Calculated properties

When LuIrGe (Pnma) (r2SCAN structure, axes b < a < c) is calculated with LAK, the product ρλ of resistivity and mean free path (constant mean free path, along a) is 47.8 ×10⁻¹⁶ Ω m², the product ρλ of resistivity and mean free path (constant mean free path, along b) is 29.7 ×10⁻¹⁶ Ω m², the product ρλ of resistivity and mean free path (constant mean free path, along c) is 34.3 ×10⁻¹⁶ Ω m² and the product ρλ of resistivity and mean free path (constant mean free path, from the conductivity's mean over directions) is 35.8 ×10⁻¹⁶ Ω m².
When the yttrium cobalt silicide YCo2Si2 (I4/mmm, no. 139) is calculated with TASK (remark: not checked against measurements), the product ρλ of resistivity and mean free path (constant mean free path, along a) is 17.4 ×10⁻¹⁶ Ω m², the product ρλ of resistivity and mean free path (constant mean free path, along c) is 10.9 ×10⁻¹⁶ Ω m² and the product ρλ of resistivity and mean free path (constant mean free path, averaged over directions) is 14.5 ×10⁻¹⁶ Ω m².
We ran r²SCAN + spin-orbit coupling on TiRe intermetallic (Pm-3m, no. 221) (remark: not checked against measurements) and found that its product ρλ of resistivity and mean free path (constant mean free path) is 6.66 ×10⁻¹⁶ Ω m².
We ran PBEsol on NaAg2 intermetallic (Fd-3m, no. 227) (crystal structure from r2SCAN) and found that its product ρλ of resistivity and mean free path (constant mean free path) is 13.9 ×10⁻¹⁶ Ω m².
When Heusler InCu2Lu is calculated with r²SCAN + spin-orbit coupling (remark: not checked against measurements), the product ρλ of resistivity and mean free path (constant mean free path) is 13.8 ×10⁻¹⁶ Ω m².
We ran LAK on LaCuSn intermetallic (P63/mmc, no. 194) (crystal structure from r2SCAN) and found that its product ρλ of resistivity and mean free path (constant mean free path, along a) is 47.1 ×10⁻¹⁶ Ω m², its product ρλ of resistivity and mean free path (constant mean free path, along c) is 109 ×10⁻¹⁶ Ω m² and its product ρλ of resistivity and mean free path (constant mean free path, from the conductivity's mean over directions) is 58.2 ×10⁻¹⁶ Ω m².
When the lanthanum bismuth nitride La2BiN (P4/nmm, no. 129) (crystal structure from r2SCAN) is calculated with r²SCAN (remark: without dispersion, so weakly bound layers or chains may lie too far apart; its Fermi surface is small, so slight doping could change this greatly; it has a gap, or nearly one, in some functional, so may be no metal), the product ρλ of resistivity and mean free path (constant mean free path, along a) is 440 ×10⁻¹⁶ Ω m², the product ρλ of resistivity and mean free path (constant mean free path, along c) is 386 ×10⁻¹⁶ Ω m² and the product ρλ of resistivity and mean free path (constant mean free path, from the conductivity's mean over directions) is 420 ×10⁻¹⁶ Ω m².
When Nb3Be2 intermetallic (P4/mbm, no. 127) (crystal structure from r2SCAN) is calculated with r²SCAN + spin-orbit coupling, the product ρλ of resistivity and mean free path (constant mean free path, along a) is 10.9 ×10⁻¹⁶ Ω m², the product ρλ of resistivity and mean free path (constant mean free path, along c) is 7.51 ×10⁻¹⁶ Ω m² and the product ρλ of resistivity and mean free path (constant mean free path, from the conductivity's mean over directions) is 9.49 ×10⁻¹⁶ Ω m².